Computed values

* KBiSSe in R3m, (11-20) surface, 10.4 Å film: HSE12s calculated energy gap 1.94 eV